Computed values

Compound & Space group & Method & Remark & Calculated band gap [eV] \\
\hline
rhombohedral perovskite AlBiO$_3$ & - & DD-r2SCANH & doubtful: the step to a band edge, which was taken from another method's bands, may not hold here & 4.74 \\
Cd3SnSe4 & I-42m & HSE06 & - & 1.61 \\